Simulation summary

Within a mean-field microkinetic model on rev-vdW-DF2 (worse than guessing on published processes), the RuCl4/(CH3)3CNH2 thermal ALD process for Ru on Ru(0001) (doses: 10 Pa for 2 s then 100 Pa for 10 s, with 5 s purges) (remark: this model missed its lab check; by-products leave only because the model's crowding weakens their binding; unlimited, CVD-like growth from an endless supply of gas; the outcome rests on a by-product's vapour pressure, which is very unsure) is found to have a net Ru deposition per ALD cycle at 400 °C of 37 atoms/nm².